{"formula": "AlN(10-10) surface with each top-layer Al capped by one NH2 and each top-layer N by one H", "case": "band of the antisymmetric Si-C stretch of CH3 bonded to Si (mixed with the rock of CH3 bonded to Si; 2 modes per cell) at the reacting site after the step N-H* + SiMe3(NMe2) → N-SiMe3* + HNMe2, 0.9 nm² surface cell", "xc": "PBEsol", "remark": "the product may have lower forms", "avg. bond length (stretching bonds) [angstrom]": 1.881}
{"formula": "gaseous AlCl(NiPr2)", "case": "name: chloro(diisopropylamido)aluminium", "xc": "G0W0@ωB97X-D3(BJ)//ωB97X-D3(BJ)", "remark": "not checked against measurements", "vertical ionization energy from occupied level 7 (counted from the HOMO, degenerate levels as one) [eV]": 12.1, "vertical ionization energy from occupied level 8 (counted from the HOMO, degenerate levels as one) [eV]": 12.7, "vertical ionization energy from occupied level 9 (counted from the HOMO, degenerate levels as one) [eV]": 13.2, "vertical ionization energy from occupied level 10 (counted from the HOMO, degenerate levels as one) [eV]": 13.7, "vertical ionization energy from occupied level 11 (counted from the HOMO, degenerate levels as one) [eV]": 14.0, "vertical ionization energy from occupied level 12 (counted from the HOMO, degenerate levels as one) [eV]": 14.3}
{"formula": "AlH(CH3)2 adsorbed on Al-terminated Ni2Al3(10-11)", "xc": "detailed balance with unit sticking on optB88-vdW//rev-vdW-DF2", "remark": "the same calculation in rev-vdW-DF2 missed its lab check on binding energies", "log10 k_des (s⁻¹) at 200 °C": -2.4, "log10 k_des (s⁻¹) at 300 °C": 1.0, "log10 k_des (s⁻¹) at 400 °C": 3.3}
{"formula": "amorphous multicomponent oxide with In, Ga and Zn cations in a mole ratio of 1:1:4", "case": "O atom (bonded to 2 Ga and 1 Zn; 2.81 Å from the defect) at an O vacancy (charge +2; the missing O was bonded to 1 In, 1 Ga and 2 Zn; nearest metals Zn at 2.6 Å, In at 2.6 Å, Ga at 2.7 Å, Zn at 2.8 Å and Ga at 3.2 Å)", "xc": "LAK on r2SCAN geometries", "remark": "such values missed their lab check; a learned potential made the glass", "¹⁷O quadrupole coupling C_Q (eQV_zz/h) [MHz]": -4.63}
{"formula": "unsupported (01-12) slab of corundum-type α-Al2O3 (space group R-3c) containing 8 cation layers", "case": "Miller indices for a 4.8 × 4.8 × 13.0 Å cell, 2×2 supercell, unpassivated, 2 Mg_Al + 1 V_O per 97 Å² cell, dopants in the subsurface cation layer", "xc": "r2SCAN+rVV10", "remark": "this method missed its lab check; includes a move of the O vacancy to the surface", "segregation energy relative to the film midplane, with E_seg < 0 meaning segregation is favourable [eV per Mg]": -0.987}
{"formula": "unpassivated Si(111) surface in the 2×2 adatom–rest-atom structure", "case": "C atom (in C2H5S; bonded to 3 H and C) of reacted EtSH (split into C2H5S (on Si) and H (on Si)), surface coverage 0.65 nm⁻²", "xc": "r2SCAN ΔSCF on r2SCAN+rVV10 geometries", "remark": "not checked against measurements; the real surface's full reconstruction is left out; other products may be lower", "C 1s XPS chemical shift from C bound to 3 H and one C in gas-phase CH3CH2SH [eV]": -1.44, "initial-state part of the C 1s shift (relative to C bonded to 3 H and C in gaseous EtSH) [eV]": 0.15, "final-state (screening) part of the C 1s shift (relative to C bonded to 3 H and C in gaseous EtSH) [eV]": -1.59}
{"formula": "β-Ga2O3", "case": "palladium at the gallium position, Ga site with 6 O ligands, mean bond length 2.00 Å, net spin moment 1 μB when the charge is 0 and 2 μB when it is -1", "xc": "HISS + one-dimensional multiphonon theory with HSE06 coupling", "remark": "the host also self-traps holes; from an extrapolated curve; other routes probably dominate; such values missed their lab check badly, and real capture can be far faster", "direct MPE hole capture cross section at 300 K (initial charge -1) [cm²]": 6e-23}
{"formula": "Ru(dmpd) adsorbed on Ru(10-15) precovered with 13.3 O per nm²", "case": "1.35 nm² cell, dmpd: 2,4-dimethylpentadienyl", "xc": "RPBE//rev-vdW-DF2", "remark": "the same calculation in rev-vdW-DF2 missed its lab check on clean surfaces; the search may have missed a lower arrangement of the layer; it binds differently on the clean surface", "change in adsorbate binding energy from the clean surface (positive = weakened, negative = strengthened) [eV]": 1.73}
{"formula": "N_O defect near the Al2O3-on-Al0.25Ga0.75N(0001) interface", "case": "interface 2, Al0.25Ga0.75N (000-1) (N face)/amorphous Al2O3, d = 2.9 Å into the Al2O3, site bonded to 3 Al atoms", "xc": "r²SCAN", "remark": "one site in one model; a metastable level in HSE06; not converged with the cell's size; its depth differs with its charge; the same calculation in HSE06 missed its lab check", "(+2/+1) charge transition level above the VBM of Al0.25Ga0.75N [eV]": 1.08}
{"formula": "a-InGaO (In:Ga = 1:2)", "case": "O atom (bonded to 2 In and 1 Ga at 1.85 to 2.20 Å), pristine, quenched model 7", "xc": "HSE06 on r2SCAN geometries", "remark": "such values missed their lab check; a learned potential made the glass", "¹⁷O quadrupole coupling C_Q (eQV_zz/h) [MHz]": 4.87}
{"formula": "a-GaZnO (Ga:Zn = 2:1)", "case": "Zn atom (neighbours O at 1.87, 1.98, 1.99 and 2.10 Å; nearest metal Ga at 2.77 Å), pristine, quenched model 7", "xc": "r²SCAN", "remark": "not checked against measurements; a learned potential made the glass", "initial-state Zn 1s core-level binding energy shift relative to the Zn average in the defect-free film [eV]": 0.43}
{"formula": "monoclinic ZrO2", "case": "titanium at the zirconium position, charge -1, spin 1/2, about C1 symmetry, nucleus: O with 3 Zr at 2.13 to 2.23 Å and 1 Ti at 2.18 Å, 2.18 Å from the atom with the most spin", "xc": "PBEsol on HSE06 geometries", "remark": "the sign means little, as η is near 1", "quadrupolar coupling constant χ of oxygen-17 [MHz]": -0.86}
{"formula": "a-HfO2 carrying 6.7 OH nm⁻², 6.7 nm⁻² of which were then replaced by Cl", "case": "recoil ejection of HfCl from the surface, outward normal kick, whole HfCl moiety, anchored by 2 Hf-O and 3 Hf-Cl bonds, Hf 2.37 Å below the highest atom, 1.19 nm² cell, 0 K", "xc": "PBEsol on r2SCAN geometries", "remark": "not checked against measurements; a learned potential made the glass", "unrelaxed removal energy of neutral HfCl (all atoms fixed) [eV]": 17.88}
{"formula": "[Cu(C2H3O3)(H2O)] in aqueous solution", "case": "distorted T-shaped, singlet, ligand bound by 1 alcohol OH and 1 carboxyl O, protonated at coordinated alcohol O; ligand, in any protonation state: glycolate", "xc": "ωB97M-V/SMD//B3LYP-D4 with no outer waters", "HOMO energy [eV]": -8.807, "LUMO energy level (E_LUMO, potentially a diffuse state) [eV]": 0.570, "continuum-model energy of solvation [kJ/mol]": -137.5, "dipole moment [D]": 14.37}
{"formula": "OH-terminated α-cristobalite SiO2(101) with 4.9 OH nm⁻² as single silanols", "case": "reaction O-SiH3* + H2Se → O-SiH2(SeH)* + H2 (co-reactant's ligand exchange; following O-H* + SiH3(NiPr2) → O-SiH3* + HNiPr2; the grafted Si is bonded to one O of the surface), cell area 1.63 nm²", "xc": "r2SCAN+rVV10", "vacuum-aligned highest occupied eigenvalue of the slab in the final state without any gas-phase product [eV]": -6.76, "lowest unoccupied energy level of the product slab with respect to vacuum, without any gaseous by-product [eV]": -1.46, "post-step minus pre-step surface dipole moment per cell (outward positive, any released gas excluded) [e Å]": 0.04}
{"formula": "overall reaction 5 Mo(CO)6(g) + 6 SiH2I2(g) → Mo5Si3(s) + 3 SiI4(g) + 30 CO(g) + 6 H2(g)", "xc": "ωB97M(2) with measured sublimation enthalpies and rev-vdW-DF2's formation energy of the solid", "remark": "the same calculation in ωB97M-V missed its lab check", "enthalpy change of the reaction at 298 K [eV]": 11.67}
{"formula": "Sc-doped zinc-blende ZnO (12.5% of cation sites) with 6.25% compensating cation vacancies", "case": "0 GPa, Zn39Sc6O48 quasirandom supercell, single configuration", "xc": "PBEsol", "a [angstrom]": 4.540}
{"formula": "*COOH → *CO2 + *H on CO*-precovered Rh(211), 5.6 CO* nm⁻²", "case": "supercell area of 1.07 nm²", "xc": "optB88-vdW//rev-vdW-DF2", "remark": "the same calculation in rev-vdW-DF2 missed its lab check on clean surfaces' barriers; the barrier may be too high, as the path starts above the reactants' lowest state", "forward activation barrier from the adsorbed reactant [eV]": 1.03, "E_a,rev (from separately adsorbed products) [eV]": 0.98}
{"formula": "Ta(110) (clean)", "case": "band of the bend of CH bonded to two C and Ru (the 6th highest in wavenumber of 6 such; 3 modes per cell) at the reacting site after the step RuCp2 → Ru(C5H5)* + C5H5*, 1.2 nm² surface cell", "xc": "PBEsol", "remark": "not checked against measurements; the product may have lower forms", "surface-normal component of the infrared intensity per cell [km/mol]": 55}
{"formula": "a regular N atom near the interface of Si4O5N2 on Si(001)", "case": "0.6 Å into the Si from interface 1, total charge +1, reaction: H in a bond of the channel → H on the interface's N", "xc": "HISS + transition-state theory with a kT/h prefactor", "remark": "one path at one site in one model; not checked against measurements", "log10 of the ZPE-corrected forward rate constant in s⁻¹ at 125 °C": -6.2, "log10 of the ZPE-corrected forward rate constant in s⁻¹ at 400 °C": 1.8}
{"formula": "aqueous-phase Ge-O bond scission by HF in the SiGe oxide model cluster Ge(OH)3-OSiH3", "case": "1 extra explicit H2O, 1 M etchant, associative mechanism", "xc": "DLPNO-CCSD(T)/CBS//B3LYP-D4 plus ωB97M-V/SMD solvation", "remark": "this method missed its lab check; a structure keeps a stray imaginary mode", "ΔG of the first intermediate (adduct) vs. separated reactants at 25 °C [kJ/mol]": 18.9}
{"formula": "bare Cu(111)", "case": "C atom (bonded to 2 H, C and Zn; one of 2 alike) of intact adsorbed ZnEt2, coverage 0.67 per nm²", "xc": "RPBE ΔSCF on r2SCAN+rVV10 geometries", "remark": "its lab check passed, but had no case like this; at best metastable, as a reacted form is lower", "E_B(C 1s) (E_F = 0, calibrated to one experimental line) [eV]": 283.05}
{"formula": "SiH3Cl* dissociation to SiH2Cl* and H* on the Co/Si-terminated CoSi(100) surface at a preadsorbed CO coverage of 3.4 nm⁻²", "case": "supercell area of 1.17 nm²", "xc": "RPBE//rev-vdW-DF2", "remark": "the clean surface's value is doubtful", "E_TS(covered) − E_TS(clean), both relative to the gas phase [eV]": -0.05}
{"formula": "polar Pca2₁ phase of HfO2 with 6.25 cat.% Ba and 12.5 cat.% Ta", "case": "at zero stress, one Hf26Ta4Ba2O64 SQS realization, spatially uniform switching, roles of polar and spacer layers exchanged", "xc": "HSE06 on r2SCAN+rVV10 geometries", "remark": "not checked against measurements; may be too low, as this method's own top may lie elsewhere", "energy barrier to polarisation reversal, ΔE_b [meV per formula unit]": 7.4}